DFT results

With HISS, we obtain for oxygen vacancy with incorporated chlorine near the interface between amorphous Al2O3 and the amorphous SiO2 beneath it (0.6 Å deep in a-Al2O3, measured from interface 1) (remark: one site in one model; a lower structure may be missing; not checked against measurements) a Cl binding energy with E_F at the valence band edge of a-Al2O3 (free-atom reference, positive = bound) of 0.27 eV and a binding energy with respect to atomic Cl (positive = exothermic binding) at E_F = E_V + E_g/2 of amorphous Al2O3 of 3.52 eV.